Computed values

[hybrid DFT (HSE06)] interstitial H near the interface of HfO2 on Ga-terminated GaAs(001), 0.7 Å into the amorphous HfO2 from interface 2, the lower cation-terminated (001) face of GaAs against HfO2, bonded to 1 O at charge +1, bonded to 1 O at charge -1 (remark: one site in one model; one charge is only metastable; the H stays a proton, with its electrons on the stack's own atoms; this method missed its lab check): transition level above valence band of GaAs (+1/0) = 1.86 eV, transition level below conduction band of GaAs (+1/0) = -0.61 eV, transition level above valence band of amorphous HfO2 (+1/0) = 4.05 eV, transition level below conduction band of amorphous HfO2 (+1/0) = 1.50 eV, transition level above valence band of GaAs (+1/-1) = 1.47 eV, transition level below conduction band of GaAs (+1/-1) = -0.23 eV